DFT results

1. clean GaP(110) surface, reaction PH2C(CH3)3(g) → PHC(CH3)3* + H* (dissociative adsorption; PHC(CH3)3 goes to the Ga atom and H to the P atom) at two bonded surface atoms (bare Ga and bare P), 1.25 nm² cell: r²SCAN+rVV10 length of the new P-Ga bond in the product 2.35 Å, length of the new H-P bond in the product 1.42 Å